Simulation summary

## MoS2SeTeW [P3m1, no. 156]
r2SCAN+rVV10 results
theoretical band gap with spin-orbit coupling: 0.00 eV

## Y5Mn2Bi [I4/mcm]
DFT (r2SCAN) results
theoretical band gap with spin-orbit coupling: 0.00 eV

## Ba4BiBr3 [Cmmm, no. 65]
hybrid DFT (HSE06) results
theoretical band gap with spin-orbit coupling: 0.00 eV

## Y9Al5S21 [R3]
hybrid DFT (HSE06) results
theoretical band gap with spin-orbit coupling: 3.32 eV

## Ca2LaPt9 [R-3m]
DFT (r2SCAN) results
theoretical band gap with spin-orbit coupling: 0.00 eV

## Hf2Ru6C [Fm-3m]
DFT (r2SCAN) results
theoretical band gap with spin-orbit coupling: 0.00 eV

## Au4InSn3 [P2/c, no. 13]
DFT (r2SCAN) results
theoretical band gap with spin-orbit coupling: 0.00 eV

## OPbYb3 [Pm-3m, no. 221]
hybrid DFT (HSE06) results
theoretical band gap with spin-orbit coupling: 0.08 eV

## GaI3La3 [I4132, no. 214]
hybrid DFT (HSE06) results
theoretical band gap with spin-orbit coupling: 0.00 eV

## CuLaPt [P63/mmc, no. 194]
DFT (r2SCAN) results
theoretical band gap with spin-orbit coupling: 0.00 eV

## Au2Ge3Sr2 [Cmcm, no. 63]
DFT (r2SCAN) results
theoretical band gap with spin-orbit coupling: 0.00 eV

## HfRh [Immm, no. 71]
DFT (r2SCAN) results
theoretical band gap with spin-orbit coupling: 0.00 eV
observed: HfRh (phase not stated): band gap 0 eV (a metal, no gap)